DFT results

Crystal & Symmetry & System & Method & Result & observed \\
\hline
Ba2Si(BF4)2F6 & R3 & - & r²SCAN & volumetric mass density 3.63 g/cm^3; energy above the convex hull of competing phases 30 meV atom⁻¹; cohesion energy 5.37 eV atom⁻¹ & - \\
Al3CO2 & P3 & no spin & r²SCAN+rVV10 & volumetric mass density 3.33 g/cm^3; cohesion energy 5.94 eV atom⁻¹; density of states at the Fermi level 0.086 per eV per atom & - \\
CuSbTeS & Pnma, no. 62 & - & vdW-DF3-opt2 & volumetric mass density 5.75 g/cm^3 & - \\
Co12Ni10GeB6 & Fm-3m & - & r²SCAN & volumetric mass density 8.45 g/cm^3; cohesion energy 5.06 eV atom⁻¹; density of states at the Fermi level 1.093 per eV per atom & - \\
MgTi₄Mn₂ & I4/mmm, no. 139 & - & r²SCAN & volumetric mass density 4.50 g/cm^3; energy above the convex hull of competing phases 73 meV atom⁻¹; cohesion energy 3.84 eV atom⁻¹; density of states at the Fermi level 0.75 per eV per atom & - \\
TiGe₅ & Cmcm, no. 63 & - & r²SCAN & volumetric mass density 5.80 g/cm^3; energy above the convex hull of competing phases 197 meV atom⁻¹; cohesion energy 4.04 eV atom⁻¹; density of states at the Fermi level 0.27 per eV per atom & - \\
TiSi₃ & P2₁/c, no. 14 & - & r²SCAN & volumetric mass density 3.47 g/cm^3; energy above the convex hull of competing phases 73 meV atom⁻¹; cohesion energy 5.01 eV atom⁻¹; density of states at the Fermi level 0.22 per eV per atom & - \\
BaPbAc₂Ni₂Ru₂O₁₂ & R3̄, no. 148 & - & r²SCAN & volumetric mass density 8.60 g/cm^3; cohesion energy 5.49 eV atom⁻¹ & - \\
TaVFe₄ & F4̄3m, no. 216 & - & r²SCAN & volumetric mass density 9.78 g/cm^3; energy above the convex hull of competing phases 100 meV atom⁻¹; cohesion energy 5.23 eV atom⁻¹; density of states at the Fermi level 0.89 per eV per atom & - \\
BaSrLaMnSiHF₄ & R3m, no. 160 & - & r²SCAN & volumetric mass density 4.69 g/cm^3; energy above the convex hull of competing phases 125 meV atom⁻¹; cohesion energy 4.84 eV atom⁻¹ & - \\
Mg3NbO5 & P1 & no spin & r²SCAN & volumetric mass density 4.37 g/cm^3; cohesion energy 5.75 eV atom⁻¹ & - \\
zinc-blende MnN & - & - & PBEsol & volumetric mass density 6.17 g/cm^3; density of states at the Fermi level 0.31 per eV per atom & - \\
Sc₃O₄ & Cmcm, no. 63 & - & r²SCAN & volumetric mass density 4.26 g/cm^3; energy above the convex hull of competing phases 54 meV atom⁻¹; cohesion energy 6.97 eV atom⁻¹; density of states at the Fermi level 0.20 per eV per atom & - \\
Sc₂Mn₃Fe & Cmcm, no. 63 & - & r²SCAN & volumetric mass density 5.38 g/cm^3; energy above the convex hull of competing phases 70 meV atom⁻¹; cohesion energy 3.81 eV atom⁻¹; density of states at the Fermi level 0.53 per eV per atom & - \\
MgBeTe₂ & I4̄2d, no. 122 & - & r²SCAN+rVV10 & volumetric mass density 4.37 g/cm^3; energy above the convex hull of competing phases 38 meV atom⁻¹; cohesion energy 3.38 eV atom⁻¹ & - \\
ZrOSe & R-3m & no spin & r²SCAN+rVV10 & volumetric mass density 5.73 g/cm^3; cohesion energy 6.47 eV atom⁻¹ & - \\
B₁₁O₃S₉ & P3, no. 143 & - & r²SCAN+rVV10 & volumetric mass density 2.49 g/cm^3; energy above the convex hull of competing phases 27 meV atom⁻¹; cohesion energy 5.51 eV atom⁻¹ & - \\
SrCu2O3 & I41/amd & - & r²SCAN+U & volumetric mass density 5.42 g/cm^3 & - \\
MnTc₃O₈ & Cm, no. 8 & no spin & r²SCAN & volumetric mass density 6.52 g/cm^3; cohesion energy 5.31 eV atom⁻¹; density of states at the Fermi level 0.463 per eV per atom & - \\
beta-GaSe & - & - & r²SCAN+rVV10 & volumetric mass density 5.02 g/cm^3; cohesion energy 3.54 eV atom⁻¹ & density 5.03 g/cm³ (hexagonal) \\
Ti4B2N & Pmn21 & - & r²SCAN & volumetric mass density 4.75 g/cm^3; energy above the convex hull of competing phases 14 meV atom⁻¹; cohesion energy 6.25 eV atom⁻¹; density of states at the Fermi level 0.51 per eV per atom & - \\
Pd3B2 & C2/m & - & r²SCAN & volumetric mass density 10.12 g/cm^3; energy above the convex hull of competing phases 138 meV atom⁻¹; cohesion energy 5.05 eV atom⁻¹; density of states at the Fermi level 0.28 per eV per atom & - \\
Sc₃Sn₄B & P222₁, no. 17 & - & r²SCAN & volumetric mass density 6.11 g/cm^3; energy above the convex hull of competing phases 62 meV atom⁻¹; cohesion energy 4.46 eV atom⁻¹; density of states at the Fermi level 0.48 per eV per atom & - \\
HfV₄O₆ & C2/m, no. 12 & - & r²SCAN+U & volumetric mass density 6.53 g/cm^3; energy above the convex hull of competing phases 58 meV atom⁻¹ & - \\
Cs8AuIn8Ga3 & R-3c & - & r²SCAN+rVV10 & volumetric mass density 4.86 g/cm^3; energy above the convex hull of competing phases 20 meV atom⁻¹; cohesion energy 2.30 eV atom⁻¹ & - \\
anti-CdCl2-type Cs₂O & R3̄m, no. 166 & - & SCAN & volumetric mass density 4.65 g/cm^3 & density 4.65 g/cm³ \\
VNi₆Al & Fm3̄m, no. 225 & - & r²SCAN & volumetric mass density 8.21 g/cm^3; energy above the convex hull of competing phases 32 meV atom⁻¹; cohesion energy 4.84 eV atom⁻¹; density of states at the Fermi level 0.39 per eV per atom & - \\
LiBH₄ & P4₂/n, no. 86 & - & r²SCAN & volumetric mass density 0.71 g/cm^3; energy above the convex hull of competing phases 10 meV atom⁻¹; cohesion energy 3.21 eV atom⁻¹ & LiBH4 (phase not stated): density 0.66 g/cm³ (298 K, orthorhombic) \\
GaRuNbO6 & P-1 & - & r²SCAN & volumetric mass density 6.25 g/cm^3; energy above the convex hull of competing phases 13 meV atom⁻¹; density of states at the Fermi level 0.14 per eV per atom & - \\
BaCa₂O₃ & Pmma, no. 51 & - & r²SCAN & volumetric mass density 4.56 g/cm^3; energy above the convex hull of competing phases 48 meV atom⁻¹; cohesion energy 5.47 eV atom⁻¹ & - \\
Fe₂GeO₅ & P2₁/c, no. 14 & - & r²SCAN & volumetric mass density 5.67 g/cm^3; cohesion energy 5.08 eV atom⁻¹ & - \\
RbFeO₂ & Pna2₁, no. 33 & - & r²SCAN & volumetric mass density 4.21 g/cm^3; cohesion energy 4.56 eV atom⁻¹ & - \\